gas-phase dissociative electron attachment e⁻ + Zr(OMe)2 → Zr(OMe)⁻ + OCH3; CCSD(T)//ωB97X-D3(BJ) (remark: not checked against measurements; a ground state's spin is unsure); 0 K thermochemical limit for the reaction: 4.59 eV
gas-phase electron-impact dissociative ionization e + TiF4(CO) → TiF3(CO)⁺ + F + 2e; ωB97M-V//ωB97X-D3(BJ) (remark: not checked against measurements); 0 K thermochemical limit for the reaction: 13.71 eV
dissociative attachment of a free electron to SbCl2I (gas phase, products SbClI⁻ and Cl); r²SCAN-D4//ωB97X-D3(BJ) (remark: not checked against measurements; a ground state's spin is unsure); 0 K thermochemical limit for the reaction: 1.27 eV
dissociative attachment of a free electron to BrCN (gas phase, products CBr⁻ and N), parent molecule: cyanogen bromide; r²SCAN-D4//ωB97X-D3(BJ) (remark: not checked against measurements); 0 K thermochemical limit for the reaction: 6.20 eV
the gas-phase dissociative ionization e⁻ + CoCl(tmeda) → CoCl⁺ + tmeda + 2 e⁻, tmeda: tetramethylethylenediamine; PBE0-D3(BJ)//ωB97X-D3(BJ) (remark: not checked against measurements); 0 K thermochemical limit for the reaction: 10.73 eV
gas-phase dissociative ionization e⁻ + Ta(NtBu)(OH)3 → Ta(OH)3⁺ + NtBu + 2 e⁻; ωB97M-V//ωB97X-D3(BJ) (remark: not checked against measurements); 0 K thermochemical limit for the reaction: 12.08 eV
gas-phase DI process [TaF5]2 + e⁻ → TaF5 + TaF5⁺ + 2 e⁻; B2GP-PLYP-D3(BJ)//ωB97X-D3(BJ) (remark: not checked against measurements); 0 K thermochemical limit for the reaction: 14.70 eV
gas-phase dissociative electron attachment e⁻ + BCl2(NMe3) → BCl(NMe3) + Cl⁻; PBE0-D3(BJ)//ωB97X-D3(BJ) (remark: not checked against measurements); 0 K thermochemical limit for the reaction: 1.09 eV
dissociative electron attachment to gas-phase AlH producing Al⁻ and H; CCSD(T)//ωB97X-D3(BJ) (remark: not checked against measurements); 0 K thermochemical limit for the reaction: 2.62 eV
gas-phase dissociative electron attachment e⁻ + SiH3(OSiMe3) → SiH2(OSiMe3) + H⁻; PBE0-D3(BJ)//ωB97X-D3(BJ) (remark: not checked against measurements); 0 K thermochemical limit for the reaction: 3.14 eV
ion-pair production in the gas phase (e + RhClBr → RhCl⁺ + Br⁻ + e); B2GP-PLYP-D3(BJ)//ωB97X-D3(BJ) (remark: not checked against measurements); 0 K thermochemical limit for the reaction: 8.30 eV
gas-phase dissociative ionization e⁻ + AlCl(OSiMe3) → Al(OSiMe3) + Cl⁺ + 2 e⁻; ωB97M-V//ωB97X-D3(BJ) (remark: not checked against measurements); 0 K thermochemical limit for the reaction: 15.82 eV
gas-phase dissociative ionization e⁻ + ZnCl(OEt) → ZnCl⁺ + OEt + 2 e⁻; PBE0-D3(BJ)//ωB97X-D3(BJ) (remark: not checked against measurements; a structure keeps a stray imaginary mode); 0 K thermochemical limit for the reaction: 12.25 eV
gas-phase electron-impact dissociative ionization e + InBr2 → InBr⁺ + Br + 2e; CCSD(T)//ωB97X-D3(BJ) (remark: not checked against measurements); 0 K thermochemical limit for the reaction: 10.61 eV
the gas-phase ion-pair formation e⁻ + BMe(NH2) → BMe⁺ + NH2⁻ + e⁻; CCSD(T)//ωB97X-D3(BJ) (remark: not checked against measurements); 0 K thermochemical limit for the reaction: 12.58 eV
the gas-phase ion-pair formation e⁻ + GaH2(OEt) → GaH2⁻ + OEt⁺ (rearranged) + e⁻; ωB97M-V//ωB97X-D3(BJ) (remark: not checked against measurements); 0 K thermochemical limit for the reaction: 9.03 eV